With r²SCAN+rVV10//rev-vdW-DF2, we obtain for CH2CHCH(ads) → CH2CCH(ads) + H(ads) on Al-terminated Ni2Al3(10-11) (remark: not checked against measurements) an energy change of the surface reaction, each species adsorbed on its own of -0.17 eV.
Calculations on the elementary step CH3* → CH2* + H* at the Si/Ti-terminated (0001) surface of Ti5Si3 with optB88-vdW//rev-vdW-DF2 (remark: not checked against measurements; the program warned about an electronic state) yield an energy change of the surface reaction, each species adsorbed on its own of -0.59 eV.
Calculations on the etch step *Al + *OH + HF(g) → *Al-F + H2O(g) (HF turning OH into H2O) on a-Al2O3 with 7.2 OH/nm² (1.11 nm² surface cell) with ωB97M-V//r²SCAN+rVV10 (remark: not checked against measurements; one patch of a glass that a learned potential made; the surface is metastable, as it has a lower form) yield a ΔE (separated reactants → separated products, best site) of -0.70 eV.
With optB88-vdW//rev-vdW-DF2, we obtain for the surface reaction CCHCHC(O)CCHCHC_ads → CCHCHCCCHCHC_ads + O_ads on single-crystal Pt(111) (remark: not checked against measurements) an energy change of the surface reaction, each species adsorbed on its own of 0.18 eV.
With optB88-vdW//rev-vdW-DF2, we obtain for the surface reaction CHC_ads → CH_ads + C_ads over Rh(100) (remark: not checked against measurements) an energy change of the surface reaction, each species adsorbed on its own of -0.72 eV.
With r²SCAN+rVV10//rev-vdW-DF2, we obtain for the surface reaction CH3C(CH)(O)O_ads → CH3C(C)(O)O_ads + H_ads on single-crystal Ir(100) (remark: not checked against measurements) an energy change of the surface reaction, each species adsorbed on its own of 0.06 eV.
With RPBE//r²SCAN+rVV10, we obtain for the ligand transfer F* + SiCl3(CH3) → Cl* + SiFCl2(CH3), which hands Cl to a top Mg atom (originally bonded to 5 F) on MgF2(110) facet (1.58 nm² surface cell) (remark: not checked against measurements; the ligand ends on another atom) a ΔE (separated reactants → separated products) of 0.08 eV and a product desorption energy of -0.56 eV.
Calculations on the etch step (*Ge)SiCl3 + H(g) → *Ge• + SiHCl3(g) (H• breaking the last Si-Ge back bond, from the Si side; once the site has reacted with 2 Cl2) on (2×1)-reconstructed Si0.5Ge0.5(100) surface with each dimer atom terminated by one chlorine atom (at a site with one Si that starts bonded to Cl at 2.07, Cl at 2.07, Cl at 2.08, Cl at 2.69 and Ge at 2.55 Å, whose 2.55 Å bond breaks, 1.22 nm² cell) with RPBE//r²SCAN+rVV10 (remark: not checked against measurements; includes the strain of a crowded layer; may include the relief of strain in an etched pit; one random arrangement of the alloy; other bonds change too) yield a ΔE_rxn with reactants and products at infinite separation of -5.31 eV.
Calculations on the elementary step SiH4* → SiH3* + H* on the Cp-precovered (2.7 per nm²) Si-terminated CoSi2(111) surface (surface cell area 1.49 nm²) with RPBE//rev-vdW-DF2 (remark: not checked against measurements; the search may have missed a lower arrangement of the layer) yield an energy change of the surface reaction, each species adsorbed on its own of -0.44 eV.
With RPBE//rev-vdW-DF2, we obtain for the elementary step CH3CH2I* ⟶ C2H5* + I* on a Ru(0001) surface precovered with 2,3-dimethylbutadiene at 1.3 nm⁻² (1.59 nm² cell, dmbd: 2,3-dimethylbutadiene) (remark: not checked against measurements) an energy change of the surface reaction, each species adsorbed on its own of -1.15 eV.
With RPBE//r²SCAN+rVV10, we obtain for the reaction O-HfCl3* + O → O-HfOCl2* + Cl (ligand's substitution by a radical; following O-H* + HfCl4 → O-HfCl3* + HCl; the grafted Hf is bonded to two O and one OH of the surface) on hydroxylated m-HfO2(-111) with 2.3 terminal and 2.3 bridging OH per nm² (1.31 nm² supercell) (remark: not checked against measurements) a reaction energy with reactants and products at infinite separation of -0.73 eV.
Calculations on the reaction SiH2Cl2* → SiHCl2* + H* on Si-terminated Mo3Si(110) precovered with 8.9 Cl per nm² (1.35 nm² cell) with optB88-vdW//rev-vdW-DF2 (remark: not checked against measurements; it may split as it lands; the layer rearranges into a higher form than its reference, and a lower one may exist) yield an energy change of the surface reaction, each species adsorbed on its own of 1.07 eV.
With r²SCAN+rVV10//rev-vdW-DF2, we obtain for bond scission in NH2* yielding NH* + H* on Si-terminated HfSi(210) (axes chosen so that b < c < a) (remark: not checked against measurements) an energy change of the surface reaction, each species adsorbed on its own of -0.54 eV.
Calculations on the etch step *TiBr3 + HBr(g) → *TiBr3-Br + H (on 1 O), where Br is shared with Ti (HBr splitting its H-Br bond; once the site has reacted with 3 HBr) on clean (001) surface of anatase TiO2 (1.28 nm² surface cell) with r²SCAN+rVV10 (remark: not checked against measurements; other bonds change too; the product isn't quite the equation's; the surface is metastable, as it has a lower form) yield a reaction energy from the separated reactants to the product of -0.87 eV.
Calculations on the reaction AlH(N(CH3)2)* → AlH* + N(CH3)2* on Al-terminated D023-ZrAl3(110) with optB88-vdW//rev-vdW-DF2 (remark: this method puts whole depositions too far uphill) yield an energy change of the surface reaction, each species adsorbed on its own of -0.02 eV.
With rev-vdW-DF2, we obtain for the reaction Ru(dmbd)(CO)3* → Ru(dmbd)(CO)2* + CO* on Al/Ru-terminated RuAl(110) (dmbd: 2,3-dimethylbutadiene) (remark: this method puts whole depositions too far uphill) an energy change of the surface reaction, each species adsorbed on its own of -1.34 eV.
Calculations on the reaction SiF3CH3* → CH3* + SiF3* on Mo/Si-terminated tetragonal MoSi2(110) with r²SCAN+rVV10//rev-vdW-DF2 (remark: not checked against measurements) yield an energy change of the surface reaction, each species adsorbed on its own of -0.08 eV.
Calculations on the reaction Cl* + H* → HCl(g) (recombinative desorption) at the two atoms of one dimer (Ga-Cl and As-H) on otherwise clean c(4×4)α-reconstructed GaAs(001) (central member of a block of dimers, supercell area 1.28 nm²) with HSE06-D3(BJ)//r²SCAN+rVV10 (remark: not checked against measurements) yield a net reaction energy to the desorbed, separated products of 1.15 eV, an energy of reaction to the adsorbed products (desorption not included) of 0.82 eV and a desorption energy of the gaseous product of 0.33 eV.
With r²SCAN+rVV10, we obtain for the reaction AlMe3 → AlMe2* + Me* (dissociative adsorption) on tungsten (110) surface with half a monolayer of oxygen adsorbed in three-fold hollows in a (2×1) pattern (1.13 nm² surface cell) (remark: not checked against measurements) a reaction energy relative to the separated reactants of -2.40 eV and a product energy referenced to the separated reactants, at the energetically preferred site found of -2.45 eV.
With r²SCAN on r²SCAN+rVV10 geometries, we obtain for the reaction Hf-O + H2S → Hf-SH + H-O of one molecule with one Hf-O bond in HfSiO4 with an amorphous structure (representative scissile bond of 2.06 Å, attacked Hf center 6-fold coordinated by O, departing O 3-fold by Hf, angled 111° and 115° from that bond) (remark: the same calculation in r2SCAN+rVV10 missed its lab check on reaction energies; a learned potential made the glass; other bonds change too; the search is unsure in glasses with a metal; the attacked bond doesn't fully break) an energy change on reaction, starting from the free gas and the gas-free glass (negative when favoured) of 1.33 eV.
Calculations on the elementary step SiCHCH2* → CH2CH* + Si* on the Al/Cu-terminated η2-CuAl(001) surface, with cell axes ordered b < c < a with r²SCAN+rVV10//rev-vdW-DF2 (remark: not checked against measurements) yield an energy change of the surface reaction, each species adsorbed on its own of -0.06 eV.
With RPBE//rev-vdW-DF2, we obtain for the reaction Si2H6* → 2 SiH3* on Ni/Si-terminated NiSi(111) precovered with 1.9 acac per nm² (1.54 nm² cell, acac: acetylacetonate) (remark: not checked against measurements) an energy change of the surface reaction, each species adsorbed on its own of -0.91 eV.
With r²SCAN+rVV10, we obtain for the reaction CH3* + H* → CH4(g) (recombinative desorption) at two bonded surface atoms (Ga-CH3 and Sb-H) on otherwise clean GaSb(110) surface (1.58 nm² surface cell) (remark: not checked against measurements) a net reaction energy to the desorbed, separated products of -0.36 eV, an energy of reaction to the adsorbed products (desorption not included) of -0.53 eV and a desorption energy of the gaseous product of 0.18 eV.
Calculations on the dissociation of adsorbed CH3CH2I into adsorbed CH3CHI and H on PF3-precovered Mo(110) (3.6 PF3 per nm²) (surface cell area 1.12 nm²) with r²SCAN+rVV10//rev-vdW-DF2 (remark: not checked against measurements) yield an energy change of the surface reaction, each species adsorbed on its own of 1.54 eV.
Calculations on the reaction Si3H8* → SiH3SiHSiH3* + H* on Ru/Si-terminated CsCl-type RuSi(110) with 3.1 PF3 per nm² preadsorbed (surface cell area 0.97 nm²) with r²SCAN+rVV10//rev-vdW-DF2 (remark: not checked against measurements; an adsorbate has partly split; it may split as it lands; an adsorbed state may be short-lived) yield an energy change of the surface reaction, each species adsorbed on its own of -0.15 eV.
With rev-vdW-DF2//r²SCAN+rVV10, we obtain for the reaction SiH2Cl* → SiH2* + Cl* (decomposition of an adsorbed fragment; the group's Cl moves to a surface Ge atom that is three or more bonds from its site, and its Si atom bonds to a surface Ge atom that is two bonds from its site) at the two atoms of one dimer (Ge-SiH2Cl and Ge-Cl) on otherwise clean Ge(001)-2×1, strained by −3.0% in its plane (2.41 nm² cell) (remark: not checked against measurements; the reference surface relaxed to a lower form) a best-site reaction energy to the product, among the sites sampled of 0.08 eV.
With HSE06-D3(BJ)//r²SCAN+rVV10 with a ωB97M-V cluster correction, we obtain for the etch step (*N)SiF3 + HF(g) + H2O(g) → *NH + H2O(g) + SiF4(g) (HF breaking the last Si-N back bond, with H2O as the proton's relay; once the site has reacted with 2 HF) on β-phase Si3N4 (0001) surface functionalized with OH at 6.0 groups/nm² and NH at 6.0 groups/nm² (1.50 nm² surface cell) (remark: not checked against measurements; the reference surface relaxed to a lower form; the surface is metastable, as it has a lower form) a ΔE_rxn with reactants and products at infinite separation of -0.70 eV, a ΔE (separated reactants → adsorbed products) of -1.55 eV and a total desorption energy of the two gaseous products of 0.85 eV.
With r²SCAN+rVV10//rev-vdW-DF2, we obtain for hydrogen loss from adsorbed NH3 (NH3* → NH2* + H*) on the Si/Ti-terminated C54-TiSi2(131) slab with bulk axes a < b < c (remark: not checked against measurements) an energy change of the surface reaction, each species adsorbed on its own of 0.15 eV.
Calculations on the ligand transfer F* + Al(NMe2)3 → NMe2* + AlF(NMe2)2, which hands NMe2 to a top Li atom (originally bonded to 5 F) on LiF(100) (1.18 nm² cell) with rev-vdW-DF2//r²SCAN+rVV10 (remark: not checked against measurements; a surface atom is also pulled from its site; the product has a lower form) yield a ΔE (separated reactants → separated products) of 2.57 eV and a product desorption energy of 1.73 eV.
Calculations on the reaction InMe3 → InMe2* + Me* (dissociative adsorption) on bare RuO2(110) surface (1.18 nm² surface cell) with rev-vdW-DF2//r²SCAN+rVV10 (remark: not checked against measurements; its electronic state is in doubt; r2SCAN+rVV10's magnetism here may be an artefact) yield a reaction energy relative to the separated reactants of -2.18 eV and a product energy referenced to the separated reactants, at the energetically preferred site found of -2.73 eV.
Calculations on the reaction Zr(MeCp)(CH3)* → Zr(CH3)* + (MeCp)* on Si-terminated ZrSi2(021) (axes c < a < b) with optB88-vdW//rev-vdW-DF2 (remark: this method puts whole depositions too far uphill) yield an energy change of the surface reaction, each species adsorbed on its own of 1.16 eV.
With r²SCAN+rVV10, we obtain for the reaction La-O + NH3 → La-NH2 + H-O of one molecule with one La-O bond in amorphous La2Hf2O7 (mean over 3 typical bonds) (remark: this method missed its lab check on reaction energies; a learned potential made the glass; the search is unsure in glasses with a metal; at some sites the attacked bond doesn't fully break; at some sites it includes a lasting rearrangement of the glass; at some sites the energy may include a settling of the glass) an energy change on reaction, starting from the free gas and the gas-free glass (negative when favoured) of 1.09 eV.